Calculated properties

## amorphous InGaZnO$_{4}$, O atom (bonded to 2 In, 1 Ga and 1 Zn; 2.88 Å from the defect) at interstitial H (charge -1; as H on metal; nearest metals Ga at 1.5 Å, Zn at 2.3 Å, Ga at 2.5 Å, Ga at 2.9 Å and Zn at 3.0 Å)
r2SCAN meta-GGA results
remark: not checked against measurements; a learned potential made the glass; the structure isn't a minimum in HSE06; usually not the lowest form at this charge; without the cell's charged background, about 0.2 eV higher per unit of positive charge; with the core hole its sign may differ
initial-state oxygen 1s core-electron binding energy minus its mean value in the film without defects: -0.03 eV
O 1s BE shift (initial state only, same atom, defective minus pristine): 0.29 eV

## densified SiO$_{2}$ glass, one CO molecule, guest in the most stable position of one cell, its centre 2.56 Å from the nearest atom of the empty glass, nearest guest–host pair C–O at 2.69 Å
PBE0-D3(BJ) on r²SCAN+rVV10 geometries results
remark: not checked against measurements; the glass is a bond-switching model
solution energy E$_{sol}$ (gas-phase reference, negative = bound): -0.04 eV